DFT results

Compound; Space group; Theory; Mean Bader charge (Na) [e]; Mean Bader charge (Li) [e]; Mean Bader charge (Mo) [e]; Mean Bader charge (Cl) [e]
sodium lithium molybdenum chloride (NaLiMoCl6); P-31c; r2SCAN+U; 0.89; 0.91; 2.03; -0.64